DFT results

Within spin-polarised G0W0@r2SCAN+U, ScV<sub>2</sub>O<sub>6</sub> (Cm, #8) (start: r²SCAN+U) is found to have an energy of the lowest unoccupied d state above the CBM (G0W0 from r2SCAN+U) of 0.00 eV.